Computed values

r2SCAN+rVV10 gives tetrakis(dimethylamido)hafnium adsorbed on a full inhibitor layer of pyrrole (bound by pyrrole → C4H4N* + ½ H2; 4.7 per nm²), less one molecule per cell, on clean (110) surface of tungsten (1.48 nm² supercell) a shortest distance from the molecule's N to an inhibitor's H of 2.40 Å, a height of the precursor's Hf above the undisturbed layer's top heavy atom of 1.1 Å and a net Bader charge of the adsorbed molecule of -0.01 e.
r2SCAN+rVV10 gives (ethylcyclopentadienyl)(pyrrolyl)ruthenium adsorbed on a full inhibitor layer of acetic acid (bound by AcOH → C2H3O2* + ½ H2; 7.6 per nm²) on bare Ru(0001) (1.57 nm² cell) a shortest distance from the molecule's N to an inhibitor's H of 2.45 Å, a height of the precursor's Ru above the undisturbed layer's top heavy atom of 3.9 Å and a net Bader charge of the adsorbed molecule of 0.01 e.
r2SCAN+rVV10 predicts that (cyclopentadienyl)tris(dimethylamido)hafnium adsorbed on a full inhibitor layer of methanesulfonic acid (bound by MeSO3H + NH2* → CH3SO3* + NH3; 3.4 per nm²) on amorphous Si3N4 with 4.3 NH2 and 4.3 NH per nm² (1.16 nm² cell) (remark: one patch of a glass that a learned potential made; the slab has a lower form) has a shortest distance from the molecule's N to an inhibitor's H of 2.39 Å, a height of the precursor's Hf above the undisturbed layer's top heavy atom of 2.8 Å and a net Bader charge of the adsorbed molecule of 0.04 e.